## ZnMg4S2Se3 (Imm2)
MACE-MPA-0 (machine-learned potential) results
atomic volume: 25 A^3/atom

## GaInCu2O4 (P2/m)
DFT (r2SCAN) results
atomic volume: 12 A^3/atom

## Ni2TaLaGe2 (P-3m1)
DFT-PBEsol results
electron-phonon resistivity at 300 K: 58 micro-ohm cm

## AlMg2NaS4 (I-42m)
DFT (LDA) results
conduction-band effective mass: 0.26 m_e

## Al2CdSe4 (Cccm)
hybrid DFT (HSE06) results
remark: without LO-TO splitting
top zone-centre optical mode: 428 cm^-1

## CdAgKSeS (P-1)
SOGGA results
ΔEf: -0.6 eV atom⁻¹

## Au3Ir (Pm-3m)
r2SCAN-L results
remark: doubtful
average DOS within approximately ±0.2 eV of the Fermi level: 0.890 states/eV per atom

## ZnAu2SiSe2S2 (C2)
DFT (r2SCAN) results
static refractive index n(0) averaged over directions: 2.693

## Ge2In2S5 (P-3m1)
DFT (LDA) results
calculated energy band gap: 0.0 eV

## Sc3Zn (I4/mmm)
DFT (LDA) results
average DOS within approximately ±0.2 eV of the Fermi level: 1.521 states/eV per atom
average Fermi velocity: 1.846 10⁵ m/s

## MgBaSF2 (P4mm)
HSE06+BSE results
lowest direct exciton binding energy: 0.436 eV
energy of the first bright exciton: 4.040 eV
n_BSE(589 nm): 2.002

## Hg2Zn2SeTe3 (P-4m2)
DFT-PBEsol results
compression modulus: 48 GPa